Simulation summary

Within PBEsol, MgAg2SiTe4 (space group I-42m) is found to have a hole mass (harmonic mean over directions) of 0.195 m_e, a shear modulus (Hill average) of 14.04 GPa, a Young's modulus (Hill average) of 38.28 GPa, an elastic constant C11 of 59.18 GPa and an elastic constant C12 of 41.82 GPa.
Al2BP2As (space group I-4m2) was studied in mBEEF, where its hole mass (harmonic mean over directions) equals 0.317 m_e.
Within r2SCAN, Na2LaYTe3S (space group Pm) is found to have a hole mass (harmonic mean over directions) of 0.503 m_e and an energy of mixing from Na2LaYS4 and Na2LaYTe4 in the P2/m structure of 37.57 meV/atom.
Within SCAN, KNa2YBrCl5 (space group P1) (remark: doubtful) is found to have a hole mass (harmonic mean over directions) of 4.041 m_e.
Within TASK, CaGa2SiN4 (space group I-42m) is found to have a hole mass (harmonic mean over directions) of 1.037 m_e.
Within N12, Li4SnPbI8 (space group P-1) (remark: doubtful) is found to have a hole mass (harmonic mean over directions) of 0.587 m_e.
Pb7S5Se2 (space group P-1) was studied in HISS (remark: doubtful), where its hole mass (harmonic mean over directions) equals 0.146 m_e.
LiAlSe2 (space group I-42d) was studied in BEEF-vdW, where its hole mass (harmonic mean over directions) equals 0.606 m_e.
Within TASK, WMo2SSe5 (space group Cm) is found to have a hole mass (harmonic mean over directions) of 0.850 m_e.
Within r2SCAN, Sr2Ca4SeTe5 (space group C2/m) is found to have a hole mass (harmonic mean over directions) of 0.378 m_e and an energy of mixing from Sr6SeTe5 and Ca6SeTe5 in the C2/m structure of 9.323 meV/atom.
CaMg3Nb2N6 (space group P1) was studied in r2SCAN, where its hole mass (harmonic mean over directions) equals 0.679 m_e, its shear modulus (Hill average) equals 63.87 GPa, its Young's modulus (Hill average) equals 166.8 GPa, its energy of mixing from Ca2NbN3 and Mg2NbN3 in the C2/c structure equals 37.63 meV/atom, its Poisson's ratio (Hill average) equals 0.305 and its longitudinal speed of sound in a polycrystal equals 7.498 km/s.
Cs3RbSc4S8 (space group R3m) was studied in r²SCAN+rVV10 (remark: doubtful), where its hole mass (harmonic mean over directions) equals 0.589 m_e.
CaGa2SnO6 (space group R-3) was studied in r2SCAN (remark: doubtful), where its hole mass (harmonic mean over directions) equals 1.857 m_e.
Hg2Zn8S2Te3Se5 (space group C2) was studied in r2SCAN, where its hole mass (harmonic mean over directions) equals 0.264 m_e, its median energy of the optical transitions equals 5.132 eV and its energy of mixing from HgZn4SSe4 and HgZn4STe4 in the I-4m2 structure equals 13.25 meV/atom.
ScInN2 (space group Pmma) was studied in LAK (remark: doubtful), where its hole mass (harmonic mean over directions) equals 0.561 m_e.
A two-dimensional structure of Mg2VI6 (space group P-31m) (1L) was studied in rVV10 (remark: doubtful), where its hole mass (harmonic mean over directions) equals 3.097 m_e.
Within SG4, Cd4ZnS5 (space group Imm2) is found to have a hole mass (harmonic mean over directions) of 0.323 m_e.
Pt4I3Br9 (space group P1) was studied in PBEsol (remark: doubtful), where its hole mass (harmonic mean over directions) equals 0.870 m_e.
Within revTPSS, Hf2SiGeO8 (space group I-4m2) is found to have a hole mass (harmonic mean over directions) of 2.680 m_e and an energy of mixing from HfSiO4 and HfGeO4 in the I41/amd structure of 6.837 meV/atom.
Within HSE06, RbSrSb (space group P4/nmm) is found to have a hole mass (harmonic mean over directions) of 0.994 m_e, a shear modulus (Hill average) of 7.19 GPa, a Young's modulus (Hill average) of 18.79 GPa, an elastic constant C11 of 31.83 GPa, an elastic constant C12 of 3.06 GPa and an elastic constant C13 of 12.30 GPa.
Sr6HfO8 (space group Fm-3m) was studied in TASK, where its hole mass (harmonic mean over directions) equals 1.379 m_e.
FrGaS2 (space group C2/c) was studied in TASK, where its hole mass (harmonic mean over directions) equals 2.851 m_e.
Cs2LiAgBr2Cl2 (space group Pmm2) was studied in rVV10, where its hole mass (harmonic mean over directions) equals 1.430 m_e.
Within PBEsol, Sr2Al2O5 (space group Ima2) (remark: doubtful) is found to have a hole mass (harmonic mean over directions) of 1.408 m_e.